Formula  Symmetry  System  Theory  Remark  Result
SrCaAuP  Cm  -  HSE06 hybrid DFT  -  mean Sr–neighbor distance (6 nearest neighbors) 3.138 Å; mean Ca–neighbor distance (6 nearest neighbors) 3.119 Å
Ti$_{2}$Pt$_{2}$CoCu$_{3}$  Pm  -  r2SCAN meta-GGA  -  ΔE$_{mix}$ vs. P21/m TiPtCu$_{2}$ and P21/m TiPtCo$_{2}$ 35.99 meV atom⁻¹
IrCo$_{4}$Ni$_{3}$  P3m1  -  r2SCAN meta-GGA  without LO-TO splitting  highest optical phonon frequency at Γ 293 cm⁻¹
VNbCSn  P$\bar{6}$m2  neutral Vac$_\text{Nb}$ center, calculated in a cell of 32 atoms  rev-vdW-DF2  -  electronic DOS in a window of about ±0.4 eV centered on the Fermi energy 0.688 states/eV per atom
dinickel germanide  P$\bar{6}$2m  neutral V$_\text{Ge}$ center (site 1 of 2), supercell size: 27 atoms, chemical potential limit: Ge-rich  r2SCAN+rVV10+SOC  -  ΔE$_{f}$ 2.55 eV
Y$_{2}$AgSn  P4/mmm  neutral V$_\text{Sn}$ center, calculated in a cell of 32 atoms  r2SCAN meta-GGA  -  electronic DOS in a window of about ±0.4 eV centered on the Fermi energy 0.791 states/eV per atom
potassium hydride  Fm$\bar{3}$m  neutral V$_\text{K}$ center, calculated in a cell of 32 atoms  DFT-LDA  -  total magnetic moment per cell 1 μ_B; largest single-site spin moment (m$_{max}$) 0.115 μ_B
Zr2IrPtSi2  Pmn21  neutral Pt-on-Si antisite (next to 3 Ir, 1 Pt and 5 Zr), 24-atom cell, from the pure elements  PET-OMAD-S (machine-learned potential)  -  ΔE$_{f}$ 1.46 eV